First-principles data

| formula | symmetry | functional | remark | energy of formation [eV/atom] |
|---|---|---|---|---|
| AgNi2RhMg4 | R-3m | SevenNet-0 (machine-learned potential) | - | -0.28 |
| Sc5PTe4 | Immm | GGA-PBEsol | - | -1.26 |
| CaMgZnSi2 | I-4m2 | MACE-MPA-0 (machine-learned potential) | - | -0.31 |
| HfZrSe2Te2 | C2/m | HSE06+D3(BJ) | - | -1.26 |
| Ag2GeSTe2 | Cmc2_1 | PET-OMAD-S+D3(BJ) (machine-learned potential) | - | -0.01 |
| SrB2O3F2 | P31m | LDA | doubtful: it includes the strain energy of another functional's geometry | -3.28 |
| Ba4SO3 | P-43m | GGA-PBEsol | - | -2.35 |
| Ga2CdGeAs4 | I-42m | r²SCAN | - | -0.29 |